First-principles data

When TiMoCu₄Ag₂ in P4̄m2, no. 115 is calculated with SevenNet-0 (machine-learned potential) (remark: without LO-TO splitting), the top optical phonon is 222 cm-1. We ran PET-OMat-S (machine-learned potential) on Ba₃AsClBr₂ in P4/mmm, no. 123 (remark: without LO-TO splitting) and found that its top optical phonon is 119 cm-1. We ran PET-MAD-S 1.6 (machine-learned potential) on In₄PAsBiSb in Pm, no. 6 (remark: without LO-TO splitting) and found that its top optical phonon is 298 cm-1. We ran GGA-PBEsol on LiF₂H in R3̄m, no. 166 (+1.5% equibiaxial strain in (112̄0)) (remark: without LO-TO splitting) and found that its top optical phonon is 1841 cm-1. We ran MACE-MPA-0 (machine-learned potential) on RhPt₅Ag₄ in P4/mmm, no. 123 (remark: without LO-TO splitting) and found that its top optical phonon is 182 cm-1. When Ti₃V₃C₄ in P3m1, no. 156 is calculated with PET-OMat-S (machine-learned potential) (remark: without LO-TO splitting), the top optical phonon is 672 cm-1. We ran MACE-MPA-0 (machine-learned potential) on Sn₅OTe₄ in R3̄m, no. 166 (remark: without LO-TO splitting) and found that its top optical phonon is 184 cm-1. We ran PET-OMAD-S (machine-learned potential) on TiHgS₂ in R3̄m, no. 166 (remark: without LO-TO splitting) and found that its top optical phonon is 395 cm-1. When Ni₃As₂Te₂ in C2/m, no. 12 is calculated with PET-OMat-S (machine-learned potential) (remark: without LO-TO splitting), the top optical phonon is 230 cm-1. When BaSr₂Ag₄ in Immm, no. 71 is calculated with PET-OMat-S (machine-learned potential) (remark: without LO-TO splitting), the top optical phonon is 124 cm-1. We ran SevenNet-l3i5 (machine-learned potential) on NbPbAs in P4/nmm, no. 129 (remark: without LO-TO splitting) and found that its top optical phonon is 228 cm-1. When Ag₃YGa₂Se₆ in I4̄, no. 82 is calculated with PET-MAD-S 1.6 (machine-learned potential) (remark: without LO-TO splitting), the top optical phonon is 256 cm-1. When Pb₅HgSeTe₅ in P3m1, no. 156 is calculated with PET-OMAD-S (machine-learned potential) (remark: without LO-TO splitting), the top optical phonon is 121 cm-1. When Mg₃BN₃ in P4/mmm, no. 123 (+0.75% equibiaxial strain in (100)) is calculated with HSE06 hybrid DFT (remark: without LO-TO splitting), the top optical phonon is 1784 cm-1. We ran PET-OMat-S (machine-learned potential) on W2Hf2C3 in C2/m (remark: without LO-TO splitting) and found that its top optical phonon is 741 cm-1. We ran SevenNet-0 (machine-learned potential) on Zr6Co4Si3Ge3 in Amm2 (remark: without LO-TO splitting) and found that its top optical phonon is 377 cm-1. When C₄₂F₂₈ in P1̄, no. 2 is calculated with rVV10 (remark: without LO-TO splitting), the top optical phonon is 1627 cm-1. We ran GGA-PBEsol on PuB₁₂ in Fm3̄m, no. 225 (remark: without LO-TO splitting) and found that its top optical phonon is 1052 cm-1. When In₃SnBi in P2₁/m, no. 11 is calculated with GGA-PBEsol (remark: without LO-TO splitting), the top optical phonon is 112 cm-1. We ran MACE-MPA-0 (machine-learned potential) on FePdMg₂N in P4/mmm, no. 123 (remark: without LO-TO splitting) and found that its top optical phonon is 632 cm-1. We ran MACE-MPA-0 (machine-learned potential) on Cu₇PtIn in Imm2, no. 44 (remark: without LO-TO splitting) and found that its top optical phonon is 205 cm-1. When BiScOS₂ in P4/nmm, no. 129 is calculated with MACE-MPA-0 (machine-learned potential) (remark: without LO-TO splitting), the top optical phonon is 533 cm-1. When Sc₄S₃ in Cmmm, no. 65 is calculated with PET-OMat-S (machine-learned potential) (remark: without LO-TO splitting), the top optical phonon is 360 cm-1. When TaIr₂Al₅ in I4/mmm, no. 139 is calculated with PET-OMat-S (machine-learned potential) (remark: without LO-TO splitting), the top optical phonon is 347 cm-1. When CaCuAs in P6̄m2, no. 187 is calculated with DFT-LDA (remark: without LO-TO splitting), the top optical phonon is 257 cm-1. We ran r²SCAN+D3(BJ) on C7H4F2Se in P21/m (remark: without LO-TO splitting) and found that its top optical phonon is 3190 cm-1. When B₆NP₅ in Pmm2, no. 25 is calculated with GGA-PBEsol (remark: without LO-TO splitting), the top optical phonon is 916 cm-1. When C8H10N2O3 in Cc (at 2 GPa) is calculated with PET-OMat-S+D3(BJ) (machine-learned potential) (remark: without LO-TO splitting), the top optical phonon is 3254 cm-1. We ran MACE-MPA-0 (machine-learned potential) on Ba2MgCd4Al3 in P-4m2 (remark: without LO-TO splitting) and found that its top optical phonon is 200 cm-1. We ran GGA-PBEsol on Au5PbGe in P4/mmm (remark: without LO-TO splitting) and found that its top optical phonon is 173 cm-1. When VMo₅Sn₂ in P4̄m2, no. 115 is calculated with MACE-MPA-0 (machine-learned potential) (remark: without LO-TO splitting), the top optical phonon is 229 cm-1. When InSbTe₂ in P4/mmm, no. 123 is calculated with GAM (remark: without LO-TO splitting), the top optical phonon is 93 cm-1.